Simulation summary

When LuScS$_{2}$Br$_{2}$ (space group Pmm2) is calculated with r²SCAN+rVV10, the occupation n_4p per Br atom is 5.4 and the centre of gravity of the occupied Br 4p states with respect to the top of the valence band is -1.95 eV.

When Ni$_{4}$B$_{3}$ (space group C2/c) is calculated with DFT-r2SCAN, the occupation n_3d per Ni atom is 8.8, the barycentre of the filled part of the Ni 3d band referenced to the Fermi energy is -2.61 eV, the occupation n_2p per B atom is 2.7 and the barycentre of the filled part of the B 2p band referenced to the Fermi energy is -5.73 eV.

When La$_{2}$RuAl (space group Cm) is calculated with DFT-r2SCAN, the occupation n_5d per La atom is 2.1, the barycentre of the filled part of the La 5d band referenced to the Fermi energy is -1.62 eV, the occupation n_4f per La atom is 0.2, the barycentre of the filled part of the La 4f band referenced to the Fermi energy is -1.56 eV, the occupation n_4d per Ru atom is 7.4 and the barycentre of the filled part of the Ru 4d band referenced to the Fermi energy is -2.14 eV.

We ran r²SCAN+rVV10 on Cs$_{2}$Li$_{2}$BaI$_{6}$ (space group C2/m) and found that its occupation n_5p per Cs atom is 6.0, its centre of gravity of the occupied Cs 5p states with respect to the top of the valence band is -7.17 eV, its occupation n_5p per Ba atom is 6.0, its centre of gravity of the occupied Ba 5p states with respect to the top of the valence band is -11.98 eV, its occupation n_5p per I atom is 5.7 and its centre of gravity of the occupied I 5p states with respect to the top of the valence band is -0.84 eV.

We ran DFT-r2SCAN on CaPd$_{4}$ZnSn$_{2}$ (space group R$\bar{3}$m) and found that its occupation n_4d per Pd atom is 9.5, its barycentre of the filled part of the Pd 4d band referenced to the Fermi energy is -3.29 eV, its occupation n_3d per Zn atom is 10, its barycentre of the filled part of the Zn 3d band referenced to the Fermi energy is -7.55 eV, its occupation n_5s per Sn atom is 1.5 and its barycentre of the filled part of the Sn 5s band referenced to the Fermi energy is -8.00 eV.

We ran r²SCAN+rVV10 on CsAgCu2S2 (space group C2/m) and found that its occupation n_5p per Cs atom is 6.0, its centre of gravity of the occupied Cs 5p states with respect to the top of the valence band is -8.34 eV, its occupation n_4d per Ag atom is 9.8, its centre of gravity of the occupied Ag 4d states with respect to the top of the valence band is -4.19 eV, its occupation n_3d per Cu atom is 9.7 and its centre of gravity of the occupied Cu 3d states with respect to the top of the valence band is -2.13 eV.

When LaAgIn$_{6}$ (space group Cmmm) is calculated with DFT-r2SCAN, the occupation n_5d per La atom is 2.5, the barycentre of the filled part of the La 5d band referenced to the Fermi energy is -2.22 eV, the occupation n_4f per La atom is 0.1, the barycentre of the filled part of the La 4f band referenced to the Fermi energy is -1.20 eV, the occupation n_4d per Ag atom is 9.8 and the barycentre of the filled part of the Ag 4d band referenced to the Fermi energy is -4.94 eV.

We ran r²SCAN+rVV10 on CuTeSCl (space group P2$_{1}$/c) and found that its occupation n_3p per S atom is 4.4, its centre of gravity of the occupied S 3p states with respect to the top of the valence band is -3.91 eV, its occupation n_3p per Cl atom is 5.6 and its centre of gravity of the occupied Cl 3p states with respect to the top of the valence band is -3.53 eV.

We ran DFT-r2SCAN on YCuIn$_{4}$ (space group Cmcm) and found that its occupation n_4d per Y atom is 2.1, its barycentre of the filled part of the Y 4d band referenced to the Fermi energy is -2.33 eV, its occupation n_3d per Cu atom is 9.7, its barycentre of the filled part of the Cu 3d band referenced to the Fermi energy is -3.82 eV, its occupation n_5s per In atom is 1.1 and its barycentre of the filled part of the In 5s band referenced to the Fermi energy is -5.88 eV.

When Yb$_{3}$Ni$_{13}$B$_{2}$ (space group P6/mmm) is calculated with DFT-r2SCAN, the occupation n_2p per B atom is 2.6 and the barycentre of the filled part of the B 2p band referenced to the Fermi energy is -4.47 eV.

When CsTbCdSe$_{3}$ (space group Cmcm) is calculated with r²SCAN+rVV10, the occupation n_5p per Cs atom is 6.0, the centre of gravity of the occupied Cs 5p states with respect to the top of the valence band is -7.91 eV, the occupation n_5d per Tb atom is 1.9, the occupation n_4d per Cd atom is 10, the centre of gravity of the occupied Cd 4d states with respect to the top of the valence band is -8.06 eV and the occupation n_4p per Se atom is 4.9.

When Ba2Au12Ga7 (space group P-3) is calculated with DFT-r2SCAN, the occupation n_5p per Ba atom is 6.0, the barycentre of the filled part of the Ba 5p band referenced to the Fermi energy is -13.54 eV, the occupation n_5d per Au atom is 9.6, the barycentre of the filled part of the Au 5d band referenced to the Fermi energy is -4.77 eV, the occupation n_4s per Ga atom is 1.5 and the barycentre of the filled part of the Ga 4s band referenced to the Fermi energy is -6.38 eV.